Calculated properties

We ran r2SCAN+rVV10 on a free-standing (111) film of 8 cation layers cut from monoclinic (P21/c) Hf0.5Zr0.5O2 (Hf and Zr in alternate planes, with 4 H2O taken up on each face per 49 Å² cell) (remark: not checked against measurements) and found that its surface stress σ_s parallel to the 7.29 Å side of the cell (+ tensile, − compressive) is 1.27 N/m, its surface stress in the in-plane direction orthogonal to the 7.29 Å edge of the surface cell (positive values tensile) is -0.58 N/m and its surface shear stress magnitude along the 7.29 Å cell vector is 0.34 N/m.